We ran HSE06+D3(BJ) on In<sub>2</sub>STe<sub>2</sub> (P2/m) (remark: doubtful: it includes the strain energy of another functional's geometry) and found that its formation energy is -0.43 eV per atom.
We ran r2SCAN+D3(BJ) on C3HClTe3 (P21/c) (at 6 GPa) and found that its average volume per atom is 18.4 Å^3/atom.